Computed values

Crystal & Case & Theory & Remark & Vacuum level at the polarization's positive face minus that at its negative face [eV] \\
\hline
a free-standing (001) film of 6 cation layers cut from polar orthorhombic (Pca21) Hf0.5Zr0.5O2 & polar axis c, Hf and Zr in alternate planes, with 2 × (O added as a peroxide) on each face per 26 Å² cell, faces named by its polarization as cut & LDA on r2SCAN+rVV10 geometries & not checked against measurements; the film left that phase as it relaxed, and what it became depends on the search & 0.02 \\